Simulation summary

Within DFT-r2SCAN, Co3Zn5 [Fmmm] is found to have a volume per atom of 12.3 Å³ per atom.
Pt3Ag5 [C2/m] was studied in DFT-r2SCAN, where its imaginary part of the dielectric constant due to interband transitions at 0.5 eV equals 109, its imaginary part of the dielectric constant due to interband transitions at 0.75 eV equals 58, its imaginary part of the dielectric constant due to interband transitions at 1 eV equals 41, its imaginary part of the dielectric constant due to interband transitions at 1.25 eV equals 29, its imaginary part of the dielectric constant due to interband transitions at 1.5 eV equals 21 and its imaginary part of the dielectric constant due to interband transitions at 2 eV equals 16.
cobalt sesquioxide (Co₂O₃) [Pbca] was studied in DFT-r2SCAN, where its r2SCAN gap without SOC equals 1.18 eV. Measurements on Co2O3 (phase not stated) find a band gap of 1.8 eV (approximate value).
Ni₃PtGa₃Al [R3] was studied in DFT-r2SCAN, where its ρλ along the worst axis equals 22.9 ×10⁻¹⁶ Ω m².
Within DFT-r2SCAN, Ba12PdAu6 [R-3] is found to have a Ba 5d PDOS at EF (states/eV/Ba atom) of 0.91, a Pd 4d PDOS at EF (states/eV/Pd atom) of 0.038 and an Au 5d PDOS at EF (states/eV/Au atom) of 0.026.
cubic NaWO₃ was studied in r2SCAN+U, where its shear modulus G equals 108 GPa, its elastic modulus equals 277 GPa, its Poisson's ratio equals 0.29, its density equals 7.21 g/cm^3, its inverse volume compressibility equals 215 GPa and its AU equals 1.5.
Within DFT-r2SCAN, Ca₂IrZn₃Ge₄ [P4̄m2] is found to have an imaginary part of the dielectric constant due to interband transitions at 3 eV of 13 and an imaginary part of the dielectric constant due to interband transitions at 5 eV of 9.0.
LaIrPtAl₅ [Imm2] was studied in DFT-r2SCAN (remark: metallic, and in good metals electrons carry most of the heat), where its B/G equals 1.83, its longitudinal elastic wave velocity (vl) equals 4.93 km/s, its transverse speed of sound equals 2.77 km/s, its average speed of sound equals 3.08 km/s, its Debye temperature θD equals 346 K and its minimum lattice thermal conductivity κ_min equals 0.83 W/(m·K).
Within DFT-r2SCAN, CuMgSnS4 [Imma] is found to have a volume per atom of 19.9 Å³ per atom.
TiTcBe4 [F-43m] was studied in DFT-r2SCAN, where its reflectivity for light of wavelength 450 nm equals 57 %, its reflectivity for light of wavelength 550 nm equals 57 %, its reflectivity for light of wavelength 633 nm equals 57 % and its reflectivity for light of wavelength 650 nm equals 56 %.
Within DFT-r2SCAN, LaCoRhAs₂ [P4/nmm] is found to have a D(EF) of 0.47 per eV per atom.
Pa₃Cu₂Si₄ [C2/m] was studied in DFT-r2SCAN, where its mean Bader basin volume V_Bader of Pa equals 21.4 Å³, its mean Bader basin volume V_Bader of Cu equals 15.4 Å³ and its mean Bader basin volume V_Bader of Si equals 17.8 Å³.